Simulation summary

crystal  space group  system  method  τ_4ph⁻¹/τ_tot⁻¹ for heat-carrying phonons at T = 300 K (HSE06, Boltzmann equation) [%]  thermal-conductivity-weighted median phonon mean free path at 300 K from HSE06 BTE calculations [nm]
GdYH2O2  P-4m2  temperature: 300  HSE06  3.9  173.5